| compound | case | theory | remark | result |
|---|---|---|---|---|
| a layer of atomic N on the Si-terminated hexagonal MoSi2(10-11) surface | 9.8 N atoms/nm² | rev-vdW-DF2 | this method missed its lab check on pure metals; the layer reconstructs the surface, and other reconstructions may be lower | average adsorption energy per N atom relative to NH3(g) − 3/2 H2(g), negative if exothermic 0.05 eV |
| a-InGaZnO (In:Ga:Zn = 1:4:1) | O atom (of a hydroxyl; neighbours Ga at 1.95 Å (which has 4 O), Zn at 2.23 Å (5 O), In at 2.42 Å (5 O); H at 0.984 Å; 0.98 Å from the defect) at an O vacancy holding two H (charge +2; as one H on metal and a hydroxyl; the missing O was bonded to 1 In, 1 Ga and 1 Zn; nearest metals Ga at 2.0 Å, In at 2.2 Å, Zn at 2.2 Å, Ga at 3.2 Å and Ga at 3.8 Å) | HSE06 on r2SCAN geometries | such values missed their lab check; a learned potential made the glass | electric quadrupole coupling constant C_Q of the O-17 nucleus -4.91 MHz; asymmetry parameter of the nuclear quadrupole interaction 0.79 |
| SiH(SiH3)F–H molecule in an aqueous medium | reactant, before attack at the bond written as a dash | ωB97M-V/SMD//B3LYP-D4 | - | Wiberg index of the scissile Si–H bond to the leaving group 0.92; IAO charge on the central Si atom 0.93 e; intrinsic atomic orbital (IAO) charge of the departing hydrogen -0.16 e; ε_HOMO -10.294 eV; energy of the lowest unoccupied molecular orbital (which may be diffuse) 0.876 eV |
| a single Mn adatom at an A step (with a square microfacet) of Au(111) | - | transition-state theory on RPBE with r2SCAN+rVV10's prefactor | the same calculation in r2SCAN+rVV10 missed its lab check on barriers | Γ_edge per path for hops along the step foot at 25 °C 19000 s⁻¹; Γ_edge per path for hops along the step foot at 100 °C 900000 s⁻¹; Γ_edge per path for hops along the step foot at 250 °C 7.4e+07 s⁻¹; Γ_edge per path for hops along the step foot at 400 °C 8.5e+08 s⁻¹ |